- MnF3 (manganic fluoride) [C2/c], transition: either: HSE06 fit to orders magnetic ordering temperature T_ord in the mean-field approximation (energy-mapping method, HSE06) 82 K, Curie-Weiss temperature from HSE06 energy mapping 81 K; vs experimental value: Curie-Weiss temperature = 8 K (Curie-Weiss fit above about 50 K, magnetic susceptibility)